{"formula": "S at the Σ3 (111)[1-10] symmetric tilt grain boundary in bcc W", "case": "most stable interstitial site, one solute atom per 0.70 nm²", "xc": "r2SCAN", "remark": "this method missed its lab check", "segregation energy from substitutional solution in bulk tungsten (negative when the solute is bound) [eV]": -3.17}